Simulation summary

Compound & Symmetry & System & Theory & Remark & Result \\
\hline
Lu2Cu2SrPbS6 & Amm2 & - & GGA-PBEsol & - & theoretical E$_{g}$ (direct) 1.507 eV \\
BaSrCrSnO6 & F-43m & - & GAM & - & net magnetization 0.20 μB/atom \\
Ba2EuSb2 & P-3m1 & - & HSE & - & largest atomic spin magnetic moment 6.745 Bohr magnetons \\
rhombohedral Cd$_{3}$Hg$_{2}$S$_{3}$Se$_{2}$ & R3m & - & HSE & - & volume per atom 27.1 Å³ per atom \\
rhombohedral KCsO$_{8}$BrCl & R3m & - & evGW0@r2SCAN & - & theoretical E$_{g}$ (direct) 8.671 eV; median of the optical transition energies 17.30 eV \\
tetragonal Co-Pd-Al compound Co$_{4}$PdAl$_{5}$ & P4/mmm & - & PET-OMat-S (machine-learned potential) & - & volume per atom 12.2 Å³ per atom \\
monoclinic C$_{2}$H$_{9}$N$_{4}$S$_{4}$P & Cc & - & MACE-MPA-0+D3(BJ) (machine-learned potential) & - & volume per atom 12.7 Å³ per atom \\
Ga3B3As4Sb2 & P3m1 & -3.6% biaxial strain in the (0001) plane, other dimensions held & HSE & - & theoretical E$_{gap}$ 0.00 eV \\
orthorhombic sodium selenide Na$_{2}$Se & Cmcm & at the lattice parameters of Ag$_{2}$Se & GGA-PBEsol & - & Voigt–Reuss–Hill shear modulus 9.95 GPa; Hill-averaged Young's modulus 27.07 GPa; ν$_{H}$ 0.360; polycrystalline P-wave velocity 3.773 km/s; polycrystalline shear wave velocity 1.765 km/s \\
Sn4Cd4SeSTe6 & P-1 & - & WC & doubtful: it includes the strain energy of another functional's geometry & ΔH$_{f}$ -0.33 eV atom⁻¹ \\
trigonal Hg$_{2}$Cd$_{2}$STe$_{3}$ & P3m1 & - & Stillinger-Weber (force field) & - & stiffness matrix element C44 17.00 GPa; ν$_{H}$ 0.323; polycrystalline P-wave velocity 3.250 km/s; polycrystalline shear wave velocity 1.664 km/s; Debye temperature derived from elastic moduli 175.9 K \\
GaBiTe2 & R-3m & - & GGA-PBEsol & - & ΔH$_{f}$ -0.20 eV atom⁻¹ \\
monoclinic chromium tantalum niobium boride CrTa$_{4}$NbB$_{6}$ & P2/m & - & r2SCAN+rVV10 & - & electronic density of states near the Fermi level (within about 0.4 eV) 0.275 states/eV per atom \\
Ba6MgAu & I4/mmm & - & MS-B86bl & doubtful: it includes the strain energy of another functional's geometry & ΔH$_{f}$ -0.15 eV atom⁻¹ \\
monoclinic CuGeF$_{4}$ & C2/c & pressure: 9 GPa & GGA-PBEsol & - & volume per atom 11.3 Å³ per atom \\
tetragonal Tm-Pd-Pt-Bi compound Tm$_{2}$PdPtBi$_{2}$ & P$\bar{4}$m2 & - & GGA-PBEsol & - & spin polarization ratio near the Fermi energy -87.97 %; largest atomic spin magnetic moment 1.469 Bohr magnetons \\
Fe2Pt3Pd7 & C2/m & +3.6% shear strain between [010] and [100] & mTASK & - & electronic density of states near the Fermi level (within about 0.4 eV) 0.720 states/eV per atom; spin polarization ratio near the Fermi energy -28.44 %; largest atomic spin magnetic moment 3.716 Bohr magnetons \\
rhombohedral Ca$_{3}$TeO$_{6}$ & R$\bar{3}$ & - & LAK & - & average electron effective mass 0.49 m0 \\
monoclinic Al$_{5}$BNP$_{3}$As$_{2}$ & Pm & +2% (100) biaxial strain, out-of-plane dimension fixed & r²SCAN & - & ΔE vs. the undeformed cell 9.945 meV atom⁻¹; average in-plane stress (tensile positive) 4.354 GPa \\
monoclinic Ag$_{2}$GeS$_{3}$ & Cc & - & WC & doubtful: it includes the strain energy of another functional's geometry & energy relative to the Imm2 ordering -14.56 meV atom⁻¹ \\
CrInF6 & R-3 & - & r²SCAN & doubtful: it includes the strain energy of another functional's geometry & ΔH$_{f}$ -2.94 eV atom⁻¹ \\
tetragonal europium ruthenium arsenide EuRuAs & P4/nmm & - & optB88-vdW+U & - & net magnetization 2.49 μB/atom \\
monoclinic WNbTaHfC$_{4}$ & Cm & ε_[001] = -1.5%, uniaxial & HSE & - & electronic density of states near the Fermi level (within about 0.2 eV) 0.242 states/eV per atom; ΔE vs. the undeformed cell 4.320 meV atom⁻¹; σ (uniaxial, tension positive) -8.299 GPa \\
Y2MnZrS6 & R3 & - & PET-OMat-S (machine-learned potential) & - & ΔH$_{f}$ -1.60 eV atom⁻¹ \\